trigonal In2AlAs3 (space group P3m1); r2SCAN meta-GGA; mass density: 5.023 g cm⁻³; average nearest-neighbour interatomic distance: 2.544 Å; unit-cell edge length a: 4.215 Å; c: 10.34 Å; ⟨d⟩ from the As site to its 4 NNs: 2.584 Å
tetragonal W8Hg (space group I4/mmm); r2SCAN+SOC; density of states within about 0.2 eV of the Fermi energy: 0.529 states/eV per atom
hexagonal HfNbCS (space group P-6m2); r2SCAN meta-GGA; e-ph resistivity at 300 K (I ∥ ab): 29.06 uOhm cm; c-axis electron-phonon resistivity at 300 K: 83.84 uOhm cm; EPC constant λ: 0.713; electron MFP at 300 K: 3.821 nm
trigonal TiMoSi2C4 (space group P3m1); HSE06 hybrid DFT; K_0: 214 GPa